DFT results

Within r2SCAN meta-GGA, LaCuP [P63/mmc] (on the lattice of LaPdP) is found to have a bulk elastic modulus of 75 GPa.
orthorhombic Y3Ni4Ge4 [#71] was studied in GGA-PBEsol, where its bulk elastic modulus equals 127 GPa.
tetragonal Mn4NiIr3 [#139] was studied in MACE-MPA-0 (machine-learned potential), where its bulk elastic modulus equals 210 GPa.
monoclinic YSc4InN6 [#10] was studied in PET-MAD-S 1.6 (machine-learned potential), where its bulk elastic modulus equals 179 GPa.
monoclinic Ge2BiSbS6 [#8] was studied in PET-MAD-S 1.6 (machine-learned potential), where its bulk elastic modulus equals 24 GPa.
rhombohedral In7P2AsSb4 [#160] was studied in PET-MAD-S 1.6 (machine-learned potential), where its bulk elastic modulus equals 49 GPa.
Within PET-OMat-S (machine-learned potential), Sr2MnO3 [C2/c] (remark: not the ground state) is found to have a bulk elastic modulus of 68 GPa.
trigonal RbKGeF6 [#149] was studied in GGA-PBEsol, where its bulk elastic modulus equals 20 GPa.
tetragonal Ca2LuPd7P3 [#119] was studied in r2SCAN meta-GGA, where its bulk elastic modulus equals 126 GPa.
Within PET-OMat-S (machine-learned potential), tetragonal Hf2Co2Au [#127] is found to have a bulk elastic modulus of 159 GPa.
Within optB88-vdW, fcc Cu is found to have a bulk elastic modulus of 160 GPa. As measured, it has a bulk modulus of 131 GPa (approximate).
rhombohedral Pt2NiGe3 [#160] was studied in PET-OMat-S (machine-learned potential), where its bulk elastic modulus equals 121 GPa.
Within HSE06 hybrid DFT, K2ZrF4Br2 [I4/mmm] is found to have a bulk elastic modulus of 16 GPa.
orthorhombic Ba2CdBi2 [#36] was studied in PET-OMat-S (machine-learned potential), where its bulk elastic modulus equals 24 GPa.
Within GGA-PBEsol, YSc2InN4 [Pmmm] is found to have a bulk elastic modulus of 191 GPa.
tetragonal LuSnO [#129] was studied in MACE-MPA-0 (machine-learned potential), where its bulk elastic modulus equals 75 GPa.